Calculations on ullmannite-type BiIrSe with HSE06 yield a computed band gap Eg of 1.22 eV.
Calculations on Ca₂PdPt₂Be [C2/m] with PBEsol yield a formation energy from the elements of -0.79 eV atom⁻¹.